Simulation summary

Crystal  Symmetry  Case  Functional  Result
copper indium telluride  Pmn2_1  -3% biaxial strain in the (001) plane  r2SCAN  distance from Cu to its farthest first-shell neighbor 2.606 Å; perpendicular strain ε⊥ along the (001) normal 3.596 %
CuIr2Zr3  Cmmm  -3% uniaxial strain along [001]  r2SCAN  distance from Cu to its farthest first-shell neighbor 2.833 Å; ⟨ε⊥⟩ 1.323 %